First-principles data

* free-standing (101) slab of tetragonal (P42/nmc) HfO2 with 6 cation layers, indexed on a 3.6 × 3.6 × 5.2 Å cell, with 2 H2O taken up on each face, doped with 2 Y for Hf and 1 O vacancy per 45 Å² cell, dopants in the second cation layer at the face with the lower vacuum level before doping: PBEsol on r²SCAN+rVV10 geometries (remark: not checked against measurements) doping reaction energy (reactant: bixbyite Y2O3, by-product: monoclinic HfO2) -0.364 eV per Y
* unsupported 6-cation-layer (100) slab cleaved from ferroelectric o-Hf0.5Zr0.5O2 (Pca21), polar axis c, Hf and Zr in alternate planes, 1×2 cell, bare, doped with 1 Y for Hf and 1 interstitial H per 51 Å² cell, dopants in the outermost cation layer at the face with the lower vacuum level before doping: one-shot HSE06 on r²SCAN+rVV10 orbitals and geometries (remark: not checked against measurements; the doped film is only metastable) Y incorporation energy (sources: bixbyite Y2O3 and H2O, sink: monoclinic HfO2) -1.313 eV per Y